HSE06 gives Bi substituting for Sn in MgCu2SnTe4 (space group I-42m) (1 in 4) a calculated largest eigenvalue gap in the neighborhood of the Fermi level of 0.401 eV and a calculated ε(lowest unoccupied) − ε(highest occupied) of 0.000 eV.

revTPSS predicts that Cu2NiSnO4 (space group P2/m) has a calculated largest eigenvalue gap in the neighborhood of the Fermi level of 0.483 eV and a calculated ε(lowest unoccupied) − ε(highest occupied) of 0.483 eV.